F⁺ fragment ion production via e⁻ + MoF3Cl → MoF2Cl + F⁺ + 2e⁻ in the gas phase
functional: ωB97M-V//ωB97X-D3(BJ)
remark: not checked against measurements
0 K thermochemical threshold energy: 21.97 eV

amorphous InGaZnO_x (In/Ga/Zn molar ratio 1/1/2), O atom (bonded to 1 Ga and 2 Zn; 2.83 Å from the defect) at an O vacancy holding one H (charge +1; as H on metal; the missing O was bonded to 2 In and 2 Zn; nearest metals Zn at 1.9 Å, In at 2.1 Å, In at 2.5 Å, Zn at 3.0 Å and Ga at 3.4 Å)
functional: r²SCAN
remark: such values missed their lab check; a learned potential made the glass
¹⁷O quadrupole coupling constant (C_Q): 4.65 MHz
quadrupole asymmetry parameter η: 0.58

fully H-covered Si(111) surface (one terminal H per first-layer Si), band of the antisymmetric C-H stretch of CH3 bonded to Si (6 modes per cell) at the reacting site after the step Si-H* + SiMe3(NMe2) → Si-SiMe3* + HNMe2, cell covering 1.2 square nanometres
functional: r2SCAN+rVV10
remark: not checked against measurements; this method's intensities are noisy on Si and Ge, and weak ones by twofold or more; the product may have lower forms
infrared intensity per cell for polarization perpendicular to the surface: 17 km/mol

homogeneous gas reaction in which B(CH3)3 and SiH2Cl2 swap ligands to yield BCl(CH3)2 and SiH2ClCH3
functional: transition-state theory with Eckart tunneling on PW6B95-D3(BJ)//ωB97X-D3(BJ)
remark: not checked against measurements
log10 rate constant (cm3 molecule-1 s-1, 100 °C, high-P limit): -37.7
log10 rate constant (cm3 molecule-1 s-1, 200 °C, high-P limit): -32.9
log10 rate constant (cm3 molecule-1 s-1, 300 °C, high-P limit): -29.8
log10 rate constant (cm3 molecule-1 s-1, 400 °C, high-P limit): -27.5

Pca2_1 ZrO2:(Y,Ce) with 6.25% Y and 3.12% Ce on the cation sublattice and 1.56% charge-compensating V_O on the O sublattice, zero pressure, single Zr29Y2CeO63 SQS realization, uniform (no nucleation or domain walls) switching through the tetragonal phase
functional: HSE06 on r2SCAN+rVV10 geometries
remark: not checked against measurements
barrier height for polarization switching: 30.0 meV per formula unit

the aqueous cleavage of the Si-O bond of Si(OPO(OH)2)(OSiH3)2-OSiH3 (a cluster model of SiO2) by water, 3 further explicit waters, in pure water, associative path
functional: LC-ωPBE-D3(BJ)/SMD//B3LYP-D4
remark: this method missed its lab check; in ωB97M-V/SMD it lies below a neighboring minimum, so is no barrier from that side
relative Gibbs energy of the third transition state (hydrogen transfer, 25 °C, separated reactants = 0): 32.1 kJ/mol

Cu (space group Fm-3m), adsorbed atomic H on the (111) surface, unreconstructed, with the A step (close-packed, with a square microfacet), on the vicinal (557) surface with terraces 12.4 Å wide, one H per 7.6 Å of step, with H at the step, in an fcc hollow, bonded to 1 Cu of the terrace and 2 Cu of the step's foot
functional: GGA-PBEsol
remark: not checked against measurements; on a coarse k-mesh; may be a saddle
energy relative to the most stable step site: 0.17 eV

interstitial H in a non-crystalline In-Ga-Zn mixed oxide (In:Ga:Zn = 2:1:2 by moles of metal), 161-atom cell, configuration 2
functional: HSE
remark: a learned potential made the glass; the activation energy is too high, to judge by measurements
percolation threshold energy for long-range hopping above the most stable site, charge state +1: 1.54 eV

H-covered Si(111), neutral Al atom on Si's site, 1.15 nm² cell
functional: r2SCAN+rVV10
remark: this method missed its lab check
segregation energy from the eighth atomic layer to the top atomic layer (negative if favourable): 0.10 eV
segregation energy from the eighth atomic layer to the second atomic layer (negative if favourable): 0.10 eV
segregation energy from the eighth atomic layer to the third atomic layer (negative if favourable): -0.04 eV
segregation energy from the eighth atomic layer to the fourth atomic layer (negative if favourable): 0.00 eV
segregation energy from the eighth atomic layer to the top atomic layer, with that site's H gone to the gas as ½ H2 (negative if favourable): 0.11 eV

lone W ad-atom on Mo(100)
functional: RPBE
remark: the same calculation in r2SCAN+rVV10 missed its lab check on barriers
minimum activation energy for surface diffusion by hopping: 2.140 eV
adatom–surface atom exchange barrier, Eex: 1.540 eV

gas-phase reaction BCl2(dmae) → BCl2 + dmae, dmae: 2-dimethylaminoethoxo
functional: PBE0-D3(BJ)
remark: not checked against measurements
bond-breaking enthalpy at 298 K: 588.2 kJ/mol
ΔrS(298 K, 1 bar): 221 J/(mol K)

gas-phase protolysis WH2Cp2 + HI → WHCp2I + H2
functional: ωB97X-D3(BJ)
reacting W-H bond length in reactant 1: 1.70 Å
MBO of the reacting W–H bond in reactant 1: 0.90
W partial charge in the first reactant (Hirshfeld scheme): 0.17 e
d(H–I) of the reacting bond in the second reactant: 1.61 Å
H–I Mayer bond order in the second reactant (reacting bond): 0.99

C2/m β-Ga2O3 with 4.17% Sb-for-Ga substitution (1.6×10²¹ dopants per cm³), periodic neutral impurity centers of C1h symmetry, 6 O in the first coordination shell, pristine r2SCAN lattice vectors, non-SOC calculation
functional: HSE06 on r2SCAN geometries
remark: not checked against measurements; another form is close in energy, and other methods may prefer it
calculated mean energy of the Sb s level in the gap (above the valence band edge): 2.72 eV
calculated bottom of the Sb s level in the gap (above the valence band edge): 2.65 eV
calculated top of the Sb s level in the gap (above the valence band edge): 2.80 eV
filling of the Sb s level in the gap: 100 %
share on Sb of the Sb s level in the gap: 36 %

SiO2(101) (α-cristobalite) with a surface hydroxyl density of 4.9 nm⁻² in the form of single silanols, etch step (*NH)3SiF + CH3F(g) → (*NH)2SiF2 + *NH(CH3) (CH3F breaking the Si-N back bond; NH in place of three of the site's O neighbours), simulation cell with a 1.63 nm² cross-section parallel to the surface
functional: transition-state theory on r2SCAN+rVV10
remark: this method missed its lab check on barriers
log10 of the rate per vacant site in s⁻¹ for barrier crossing from the gas phase, 1 Torr and 25 °C: -36.3
log10 of the rate per vacant site in s⁻¹ for barrier crossing from the gas phase, 1 Torr and 250 °C: -20.1
log10 of the rate per vacant site in s⁻¹ for barrier crossing from the gas phase, 1 Torr and 600 °C: -11.3
log10 k (k in s⁻¹) at 25 °C, starting from the adsorbed state: -32.2
log10 k (k in s⁻¹) at 250 °C, starting from the adsorbed state: -13.7
log10 k (k in s⁻¹) at 600 °C, starting from the adsorbed state: -3.8

water attack on cluster-modeled SiGe (Ge(OH)2F-SiH3) with Ge-Si bond rupture in aqueous solution, pure water, 3 explicit water molecules added, via the associative pathway
functional: PBE0-D3(BJ)/SMD//B3LYP-D4
remark: this method missed its lab check; the change with temperature is unreliable; ωB97M-V's barriers for Ge and SiGe are far above those from measured etch rates
log10 of the pseudo-first-order Eyring rate constant per bond in s⁻¹ at 80 °C in pure water: -14.2
log10 of the pseudo-first-order Eyring rate constant per bond in s⁻¹ at 160 °C in pure water: -10.8

[NbOCl2(OH)(H2O)2](aq), distorted coordination octahedron, total spin 0
functional: ωB97M-V/SMD//B3LYP-D4 with no outer waters
Wiberg bond order of the Nb–Cl bond: 0.68
Wiberg index of the niobium–oxo bond: 1.92
niobium–hydroxo Wiberg bond order (WBO): 1.00
minimum niobium–water Wiberg bond index: 0.18
largest Nb–water Wiberg bond order: 0.29

neutral Mo atom interacting with a neutral Cd atom in vacuum, lowest-energy state found, with respect to the isolated atoms
functional: scalar-relativistic PBE0
remark: not checked against measurements
potential energy of interaction with the atoms 2.4 Å apart: 0.529 eV
potential energy of interaction with the atoms 2.6 Å apart: -0.045 eV
potential energy of interaction with the atoms 2.8 Å apart: -0.263 eV

ZrO2 (polar orthorhombic Pca2₁) doped with Y on 6.25% of the cation sublattice and charge-balanced by vacancies on 1.56% of O sites, on a (111) polar-phase template at -1% epitaxial strain, in its own energetically favored orientation, one Zr30Y2O63 quasirandom configuration
functional: HSE06 on r2SCAN+rVV10 geometries
remark: not checked against measurements
energy referenced to the polar Pca21 film: -0.1 meV per formula unit

amorphous Ga-Zn oxide (Ga:Zn = 1:1), Ga atom (with a share of the trapped electrons; neighbours O at 1.89, 2.01 and 2.05 Å; nearest metal Zn at 2.41 Å; 2.92 Å from the defect) at interstitial H (charge -1; as a hydroxyl; nearest metals Ga at 2.4 Å, Zn at 2.4 Å, Ga at 2.7 Å, Ga at 2.8 Å and Ga at 2.8 Å)
functional: LAK ΔSCF on r2SCAN geometries
remark: not checked against measurements; a learned potential made the glass; metals trap two of the electrons, and in HSE06 such forms are almost never as stable as charge +1; includes a lasting rearrangement of the glass; without the cell's charged background, about 0.2 eV higher per unit of positive charge
ΔEB(Ga 2p) with respect to the pristine-film Ga average: -0.72 eV

Cl⁻ formation from gaseous C2F3Cl by electron-induced ion-pair dissociation, leaving C2F3⁺, parent molecule: chlorotrifluoroethylene
functional: CCSD(T)//ωB97X-D3(BJ)
remark: not checked against measurements; a ground state's spin is unsure
0 K thermochemical threshold energy: 10.71 eV

amorphous HfO2 with 6.7 OH per nm², reaction Ru(chd)(CO)3 → Ru(chd)(CO)2* + CO (Ru(chd)(CO)3 = tricarbonyl(1,3-cyclohexadiene)ruthenium), 1.19 nm² cell
functional: ωB97M-V//r2SCAN+rVV10
remark: not checked against measurements; one patch of a glass that a learned potential made
ΔEr for forming the adsorbed products from the non-interacting reactants: -0.02 eV
reaction energy between isolated reactants and isolated products: -0.02 eV
by-product desorption energy: 0.00 eV

neutral Mn atom interacting with a neutral Ba atom in vacuum, lowest-energy state found, zero impact parameter, as a function of c.m. collision energy
functional: scalar-relativistic MP2
remark: not checked against measurements
minimum approach distance at an energy of 100 eV: 1.091 Å
minimum approach distance at an energy of 300 eV: 0.861 Å
minimum approach distance at an energy of 1000 eV: 0.621 Å
minimum approach distance at an energy of 3000 eV: 0.4459 Å

cyclo[CH(O)CHCHCHCHCH]* + O* → cyclo[CCHCH(O)CHCHCH]* + OH* on Ru(0001)
functional: harmonic transition-state theory on rev-vdW-DF2
remark: this method missed its lab check on barriers
log10 of the forward rate coefficient in s⁻¹ per surface site at 200 °C, for unit coverages of the reactants: -4.3
log10 of the forward rate coefficient in s⁻¹ per surface site at 300 °C, for unit coverages of the reactants: -1.2
log10 of the forward rate coefficient in s⁻¹ per surface site at 400 °C, for unit coverages of the reactants: 0.9
log10 of the site-normalized backward rate constant in s⁻¹ at unit coverages, 300 °C: 7.0

amorphous Al2O3 surface with an OH density of 7.2 nm⁻², reaction Ru(dmbd)(CO)3 → Ru(dmbd)(CO)2* + CO (Ru(dmbd)(CO)3 = tricarbonyl(2,3-dimethylbutadiene)ruthenium), surface cell area 1.11 nm², p = 10 Pa
functional: transition-state theory on HSE06-D3(BJ)//r2SCAN+rVV10
remark: r2SCAN+rVV10 missed its lab check on sticking probabilities; one patch of a glass that a learned potential made; the slab has a lower form
activation energy for reaction out of the adsorbed state from the Arrhenius equation at 250 °C: 1.61 eV
log10(k/s⁻¹) from the adsorbed state at 250 °C: -2.8
log10 kr (reverse reaction, kr in s⁻¹) at 250 °C: 6.8
log10 γ (γ = reaction probability per collision) at 250 °C: -12.0

AlN(0001) with a mixed 3:1 NH2:NH3 termination, one group on every top Al atom, reaction N-H* + Hf(OiPr)4 → N-Hf(OiPr)3* + iPrOH (Hf(OiPr)4 = tetraisopropoxohafnium), surface cell area 1.00 nm², p = 10 Pa
functional: transition-state theory on optB88-vdW//r2SCAN+rVV10
remark: r2SCAN+rVV10 missed its lab check on sticking probabilities; a lower path may exist; crowded by its periodic images; the polar slab has an unscreened field
log10 of net reaction events per site per second at 150 °C, disregarding competing reactions: 0.3
log10 of net reaction events per site per second at 250 °C, disregarding competing reactions: 0.3
log10 of net reaction events per site per second at 350 °C, disregarding competing reactions: -0.6
log10 of net reaction events per site per second at 450 °C, disregarding competing reactions: -1.3

the gas-phase reaction TeHCl → Te + HCl
functional: transition-state theory on ωB97M(2)//PBE0-D3(BJ)
remark: not checked against measurements; the products need a change of spin
log10 of the high-pressure-limit unimolecular rate constant k∞ in s⁻¹ at 200 °C: -5.4
log10 of the high-pressure-limit unimolecular rate constant k∞ in s⁻¹ at 300 °C: -2.1
log10 of the high-pressure-limit unimolecular rate constant k∞ in s⁻¹ at 400 °C: 0.2

Ti(C2H5)Br3* decomposition to TiBr3* + C2H5* on an Al-terminated γ-TiAl(110) slab
functional: optB88-vdW//rev-vdW-DF2
remark: this method puts whole depositions too far uphill
reaction energy for separately adsorbed reactants and products: 0.26 eV

the gas-phase ion-pair formation e⁻ + WOF2 → WOF⁺ + F⁻ + e⁻
functional: r2SCAN-D4//ωB97X-D3(BJ)
remark: not checked against measurements
0 K thermochemical threshold energy: 11.56 eV

gaseous C6F12O, name: perfluoro(2-methyl-3-pentanone)
functional: binary-encounter-Bethe (BEB) theory on Hartree-Fock orbitals with an ωB97M-V threshold
peak electron-impact total ionization cross section (TICS): 19.2 Å²

transition state of the gas-phase abstraction Ru(EtCp)2 + CH3 → Ru(cyclo[C(CH2CH2)CHCHCHCH])(EtCp) + CH4, doublet reaction channel
functional: ωB97X-D3(BJ)
d(C–H) of the breaking bond: 1.32 Å
order of the breaking carbon-hydrogen bond from Mayer analysis: 0.54
C···H separation in the nascent bond: 1.37 Å
Mayer bond order of the forming C-H bond: 0.53

[1-100](11-26) STGB of hcp Re
functional: RPBE
remark: not checked against measurements
work of separation (W_sep): 4.84 J/m^2

2H-tungsten(IV) selenide, Va_W–H_i complex, 2H polytype, at the measured lattice, charge -1, atom: Se with 2 W at 2.48 Å, 2.6 Å from the defect
functional: HSE06 ΔSCF on r2SCAN geometries
remark: such values missed their lab check, which had only other elements; the ground state's spin is unsure
Se 3d core-electron binding energy shift (ΔCEBE) relative to the pristine lattice: -1.38 eV